Computed values

[r2SCAN] Sr3Cu2In4 [C2/m, monoclinic]: Fermi-level density of states = 0.47 per eV per atom
[r2SCAN] Cu2HgGeSe2S2 [C2, monoclinic]: S quadrupolar coupling constant CQ (absolute value) = 18.5 MHz, max. NQR freq. (S) = 9.60 MHz